When a neutral S atom on P's site in H-covered GaP(001)-2×2 (one H on each dimer, 1.18 nm² cell) is calculated with rev-vdW-DF2//r2SCAN+rVV10 (remark: r2SCAN+rVV10 missed its lab check), the E_seg from atomic layer 9 to atomic layer 7 (negative if favourable) is -0.05 eV.